| crystal | space group | case | theory | remark | result |
|---|---|---|---|---|---|
| diamond cubic Si | Fd-3m | B on Si's site next to a vacancy of Si, net spin 0 μB at charge +1 and 1 μB at charge 0 | r2SCAN | such values missed their lab check | E_rel (q = +1, from the q = 0 geometry) 0.13 eV; electron–phonon coupling strength (Huang–Rhys factor) in charge state +1, from the geometry of charge state 0 9.9; effective phonon energy ħΩ in charge state +1, along the +1/0 configuration coordinate 13 meV; E_rel (q = 0, from the q = +1 geometry) 0.14 eV; electron–phonon coupling strength (Huang–Rhys factor) in charge state 0, from the geometry of charge state +1 12; effective phonon energy ħΩ in charge state 0, along the +1/0 configuration coordinate 12 meV |
| m-HfO2 | - | Ir interstitial (Ir_i), spin magnetic moments of 2 and 1 μB in charge states +5 and +4, respectively | r2SCAN | an unsure charge correction; one charge would lose its carrier to a band; from an extrapolated curve; such values missed their lab check | E_rel (q = +5, from the q = +4 geometry) 0.65 eV; electron–phonon coupling strength (Huang–Rhys factor) in charge state +5, from the geometry of charge state +4 17 |
| InGaZnO4 | P2/m | Sn on Ga's site next to a vacancy of O, with its cations ordered, on the O site with 1 Ga + 3 In neighbours at a mean 2.15 Å, net spin 0 μB at charge +3 and 1 μB at charge +2, in a metastable form at charge +2 | r2SCAN | one charge is never the lowest (negative U); the pair isn't bound at some charges; such values missed their lab check | E_rel (q = +3, from the q = +2 geometry) 1.32 eV |
| alpha-Al2O3 | #167 | Cd replacing Al (CdAl), spin magnetic moments of 1 and 0 μB in charge states 0 and -1, respectively | HISS | such values missed their lab check | E_rel (q = 0, from the q = -1 geometry) 1.00 eV; electron–phonon coupling strength (Huang–Rhys factor) in charge state 0, from the geometry of charge state -1 15; effective phonon energy ħΩ in charge state 0, along the 0/-1 configuration coordinate 52 meV; E_rel (q = -1, from the q = 0 geometry) 1.37 eV; electron–phonon coupling strength (Huang–Rhys factor) in charge state -1, from the geometry of charge state 0 20; effective phonon energy ħΩ in charge state -1, along the 0/-1 configuration coordinate 58 meV |
| AlN | - | N vacancy defect (VN), spin magnetic moments of 0 and 1 μB in charge states +3 and +2, respectively | r2SCAN | such values missed their lab check | E_rel (q = +3, from the q = +2 geometry) 1.01 eV; electron–phonon coupling strength (Huang–Rhys factor) in charge state +3, from the geometry of charge state +2 25; effective phonon energy ħΩ in charge state +3, along the +3/+2 configuration coordinate 35 meV; E_rel (q = +2, from the q = +3 geometry) 1.19 eV; electron–phonon coupling strength (Huang–Rhys factor) in charge state +2, from the geometry of charge state +3 27; effective phonon energy ħΩ in charge state +2, along the +3/+2 configuration coordinate 38 meV |
| 4H-CSi | #186 | complex formed by F replacing C and a Si vacancy defect (FC–VSi), at the h site of Si and the k site of C, spin moment 1 μB in charge state +2 and 2 μB in charge state +1 | HSE06 | may be a broken-symmetry spin state; such values missed their lab check | E_rel (q = +2, from the q = +1 geometry) 0.27 eV; electron–phonon coupling strength (Huang–Rhys factor) in charge state +2, from the geometry of charge state +1 4.2; effective phonon energy ħΩ in charge state +2, along the +2/+1 configuration coordinate 53 meV; E_rel (q = +1, from the q = +2 geometry) 0.27 eV; electron–phonon coupling strength (Huang–Rhys factor) in charge state +1, from the geometry of charge state +2 4.3; effective phonon energy ħΩ in charge state +1, along the +2/+1 configuration coordinate 53 meV |
| beta-Si3N4 | P63/m | Pd on Si's site, net spin 1 μB at charge -3 and 0 μB at charge -4 | HSE06 | an unsure charge correction; such values missed their lab check | E_rel (q = -3, from the q = -4 geometry) 1.13 eV; electron–phonon coupling strength (Huang–Rhys factor) in charge state -3, from the geometry of charge state -4 38; effective phonon energy ħΩ in charge state -3, along the -3/-4 configuration coordinate 25 meV; E_rel (q = -4, from the q = -3 geometry) 1.09 eV; electron–phonon coupling strength (Huang–Rhys factor) in charge state -4, from the geometry of charge state -3 36; effective phonon energy ħΩ in charge state -4, along the -3/-4 configuration coordinate 26 meV |
| alpha-quartz SiO2 | P3221 | interstitial C, net spin 0 μB at charge 0 and 1 μB at charge -1 | HISS | such values missed their lab check | E_rel (q = 0, from the q = -1 geometry) 2.34 eV; E_rel (q = -1, from the q = 0 geometry) 1.75 eV |